* Si(001)-(2×1):H surface with SB steps of the rebonded type, bare only at the reaction site, reaction GeCl2(g) → GeCl2* (addition to dangling bonds; the Ge atom bridges the two sites) at the two atoms of the upper terrace's last dimer (bare Si and bare Si), 4.73 nm² supercell: r2SCAN+rVV10 ΔE_ZPE of the intrinsic activation barrier (adsorbed state → TS) -0.01 eV, ZPE contribution to the saddle-point energy relative to the separated reactants 0.01 eV, ΔZPE of reaction (separated reactants → product) 0.04 eV